rev-vdW-DF2 gives the band of the O-H stretch of hydrogen-bonded OH bonded to Si (one mode per cell) at the reacting site before the step O-Hf(C5H5)2Cl* + H2O → O-Hf(C5H5)2(OH)* + HCl (earlier: HfCp2Cl2 binds at O-H and loses Cl as HCl) on α-cristobalite SiO2(101) with 4.9 single silanols per nm² (1.6 nm² cell) (remark: such values missed their lab check in r2SCAN+rVV10) a harmonic wavenumber of 3419 cm-1.